The etch step (*O)2SiF2 + CH3F(g) → (*O)SiF3 + *OCH3 (CH3F breaking the Si-O back bond; once the site has reacted with 1 HF) on a-SiO2 (4.1 OH/nm²) (Si site, starting coordination 2 F (1.57, 1.58 Å) + 2 O (1.60, 1.61 Å), rupture of the 1.61 Å bond, lateral cell area 1.45 nm²) was studied in HSE06-D3(BJ)//r2SCAN+rVV10 (remark: one patch of a glass that a learned potential made; one site of one small amorphous model; the surface is metastable, as it has a lower form), where its calculated electronic band gap of the thin slab prior to the step, with surface states included equals 7.42 eV, its E_HOMO − E_vac of the slab before reaction equals -8.96 eV, its slab conduction band minimum (CBM) including surface states, relative to vacuum, before reaction equals -1.54 eV, its calculated thin-slab bandgap (transition state, surface states included) equals 4.27 eV and its calculated band gap of the thin slab with adsorbed products, including surface states equals 6.96 eV.